Ba2GaSnAs (P21/m), (001) surface plane, Ba termination above Sn / r²SCAN+rVV10 / outer atoms move out from slab middle (Ba) -0.18 Å
InTe (P63/mmc), (0001) surface, ending in Te over In / r²SCAN+rVV10 / outer atoms move out from slab middle (Te) 0.00 Å
Ca2ScGaTe5 (Cmc21), (010) surface plane, ScTe termination above Te / r²SCAN+rVV10 / outer atoms move out from slab middle (Sc) -0.20 Å / outer atoms move out from slab middle (Te) 0.13 Å
Ba3ScTe5 (P63/mcm), (10-10) surface plane, Ba termination above Te / r²SCAN+rVV10 / outer atoms move out from slab middle (Ba) -0.22 Å
YScGeO5 (C2/c), (100) surface, ending in O over O and YScGeO / DFT-r2SCAN / outer atoms move out from slab middle (O) -0.04 Å
BaZnSn (P63/mmc), (10-12) surface plane, ZnSn termination above 2 Ba / DFT-r2SCAN / outer atoms move out from slab middle (Zn) -0.39 Å / outer atoms move out from slab middle (Sn) -0.12 Å
PbSb2O6-type CaSb2O6 (P-31m), (10-11) surface, ending in O over O and Sb / DFT-r2SCAN / outer atoms move out from slab middle (O) -0.05 Å
Cd2ZnSe2S (Cmc21), (100) surface plane, CdSe termination above ZnS / r²SCAN+rVV10 / outer atoms move out from slab middle (Se) 0.21 Å / outer atoms move out from slab middle (Cd) -0.49 Å
potassium ozonide (KO3) (I4/mcm), (211) surface plane, O termination above 2 K / DFT-r2SCAN / outer atoms move out from slab middle (O) 0.08 Å
KNbO3 (Amm2), (100) surface, ending in half a plane of KO over NbO2 / DFT-r2SCAN / outer atoms move out from slab middle (K) 0.17 Å / outer atoms move out from slab middle (O) 0.09 Å
CaSn2F6 (P-1), (001) surface plane, F termination above Sn / r²SCAN+rVV10 / outer atoms move out from slab middle (F) -0.07 Å
Cu2MoO4 (Fddd), (110) surface plane, O termination above Cu2MoO2 / DFT-r2SCAN / outer atoms move out from slab middle (O) -0.22 Å
MnP-type ruthenium monophosphide, (011) surface plane, P termination above Ru / DFT-r2SCAN / outer atoms move out from slab middle (P) -0.16 Å
Na2TiCl4 (Pbam), (110) surface, ending in Na over Cl / r²SCAN+U / outer atoms move out from slab middle (Na) -0.50 Å
Zr2Te (C2/m), (001) surface, ending in Zr over Te / r²SCAN+rVV10 / outer atoms move out from slab middle (Zr) -0.29 Å
GdCuAs2 (P4/nmm), (102) surface plane, CuAs termination above Gd / DFT-r2SCAN / outer atoms move out from slab middle (As) 0.00 Å / outer atoms move out from slab middle (Cu) -0.36 Å
monoclinic calcium gallate, (001) surface plane, 2 O termination above O, O, CaGa, CaGa, Ga, Ga, O, O, 2 O, 2 O, O, O, Ga, Ga, CaGa and Ga / DFT-r2SCAN / outer atoms move out from slab middle (O) -0.15 Å
HfVP (Pnma), (210) surface, ending in P over Hf / DFT-r2SCAN / outer atoms move out from slab middle (P) 0.01 Å
Sc5Ge4 (Pnma), (010) surface plane, Ge termination above Sc / DFT-r2SCAN / outer atoms move out from slab middle (Ge) -0.07 Å
BaCrF4 (I4/mcm), (100) surface plane, 2 F termination above BaCr / r²SCAN+U / outer atoms move out from slab middle (F) -0.18 Å
hexagonal plutonium trihydride (P63/mmc), (10-10) surface plane, half a layer of H termination above PuH2 / DFT-r2SCAN / outer atoms move out from slab middle (H) 0.07 Å
antiperovskite Ca3PbO (Pm-3m), (110) surface plane, half a layer of Ca termination above CaPbO / DFT-r2SCAN / outer atoms move out from slab middle (Ca) -0.38 Å
Ba2Zn2Bi2O (P63/mmc), (10-11) surface plane, half a layer of BaZn2 termination above O / r²SCAN+rVV10 / outer atoms move out from slab middle (Ba) -0.29 Å / outer atoms move out from slab middle (Zn) -0.33 Å
Ba4SrF10 (I4/m), (121) surface plane, F termination above 4 F / DFT-r2SCAN / outer atoms move out from slab middle (F) -0.14 Å
platinum silicide (PtSi) (P4/nmm), (001) surface plane, Pt termination above Si / DFT-r2SCAN / outer atoms move out from slab middle (Pt) -0.15 Å
potassium chlorate (KClO3) (Pnma), (011) surface plane, O termination above K / DFT-r2SCAN / outer atoms move out from slab middle (O) -0.04 Å
trigonal lutetium trihydride, (0001) surface plane, 3 H termination above H / DFT-r2SCAN / outer atoms move out from slab middle (H) 0.03 Å
antimony oxychloride (SbOCl) (P21/c), (100) surface plane, Cl termination above Sb and Cl / DFT-r2SCAN / outer atoms move out from slab middle (Cl) -0.24 Å
SrMg2Pt (Cmcm), (100) surface, ending in SrMg2Pt over SrMg2Pt / DFT-r2SCAN / outer atoms move out from slab middle (Sr) -0.07 Å / outer atoms move out from slab middle (Pt) -0.25 Å / outer atoms move out from slab middle (Mg) -0.04 Å
ZrHg3 (Pm-3m), (110) surface plane, half a layer of Hg termination above ZrHg / DFT-r2SCAN / outer atoms move out from slab middle (Hg) -0.11 Å
Ba2YInTe5 (Cmc21), (100) surface plane, Ba2YInTe5 termination above Ba2YInTe5 / r²SCAN+rVV10 / outer atoms move out from slab middle (Ba) -0.18 Å / outer atoms move out from slab middle (Y) -0.53 Å / outer atoms move out from slab middle (In) -0.39 Å
Ti5Si4 (P41212), (110) surface plane, Ti5Si4 termination above 2 Si / DFT-r2SCAN / outer atoms move out from slab middle (Si) 0.14 Å